With HSE06-D3(BJ)//r2SCAN+rVV10, we obtain for the reaction Ru(tmm)(CO)3 → Ru(tmm)(CO)2* + CO (Ru(tmm)(CO)3 = tricarbonyl(trimethylenemethane)ruthenium) at a full inhibitor layer of acetic acid (bound by AcOH + OH* → C2H3O2* + H2O; 3.4 per nm²) on amorphous SiO2 with 4.1 OH per nm² (1.45 nm² cell) (remark: not checked against measurements; from a constrained structure, not a true saddle; one patch of a glass that a learned potential made; the constraint may raise the top; the slab has a lower form) an E_TS relative to the separated reactants of 1.47 eV, an activation barrier from the adsorbed state of 2.11 eV and a ΔE‡ shift of the TS level by the inhibitor (inhibited − uninhibited, best site on each) of 0.52 eV.